DFT results

Task: estimate the SevenNet-0 (machine-learned potential) result for TlInZnSiTe4 (I222, orthorhombic) (remark: doubtful: the cell and its end members may not have kept one structure).
Answer: alloy formation enthalpy from the I-42m parent compounds Tl2ZnSiTe4 and In2ZnSiTe4 -0.567 meV atom⁻¹